{"formula": "Ga4AlBAs4Sb2", "sg": "Cm", "xc": "SevenNet-l3i5 (machine-learned potential)", "volume [Å³/atom]": 23.7}